{"formula": "oxygen vacancy with added NH near the interface of orthorhombic Hf0.5Zr0.5O2(100) on amorphous Al2O3", "case": "a-Al2O3 side of interface 1, d = 0.0 Å", "xc": "TASK", "remark": "one site in one model; the passivant doesn't stay bonded at the defect; the same calculation in HSE06 missed its lab check", "CTL (+2/0) relative to the o-Hf0.5Zr0.5O2 VBM [eV]": 1.07}